rhombohedral PbSrPBr (space group No. 160) by r2SCAN -> incompressibility 24 GPa
tetragonal La2Ir3CuAl4 (space group No. 115) by r2SCAN -> incompressibility 124 GPa
Bi2Se2Te (space group Pm) by rVV10 -> incompressibility 35 GPa
tetragonal LaCo6As2 (space group No. 123) by PET-OMat-S (machine-learned potential) -> incompressibility 117 GPa
rhombohedral La2FeTe (space group No. 166), in the La2GaTe lattice by SevenNet-l3i5 (machine-learned potential) (remark: doubtful: it relaxed to a cell whose proportions differ from the given one's by over 8%) -> incompressibility 20 GPa
trigonal RbRaF6 (space group No. 147) by PET-MAD-S 1.6 (machine-learned potential) -> incompressibility 34 GPa
orthorhombic Hf3Co4Ge4 (space group No. 71) by PET-OMat-S (machine-learned potential) -> incompressibility 168 GPa
MoPt3Si2 (space group P4/mmm) by r2SCAN -> incompressibility 238 GPa